Computed values

Task: estimate the r2SCAN meta-GGA result for CdZn3S3Se (Cm) (+1.6% biaxial strain in the (001) plane, other dimensions held) (remark: without LO-TO splitting).
Answer: ω_max(Γ) 311 cm^-1